Calculated properties

r2SCAN run on InGaZnO₄ (amorphous, low density, 4.75 g/cm³), O atom (bonded to 1 Ga and 2 Zn; 3.00 Å from the defect) at interstitial H (charge -1; as H on metal; nearest metals Ga at 1.6 Å, In at 2.3 Å, Zn at 2.7 Å, Ga at 3.0 Å and Ga at 3.0 Å) (remark: not checked against measurements; a learned potential made the glass; usually not the lowest form at this charge; includes a lasting rearrangement of the glass; without the cell's charged background, about 0.2 eV higher per unit of positive charge; with the core hole its sign may differ) finished: initial-state O 1s core-level binding energy shift relative to the O average in the defect-free film = -0.49 eV, initial-state chemical shift of the O 1s XPS binding energy from the same atom's defect-free value = -0.30 eV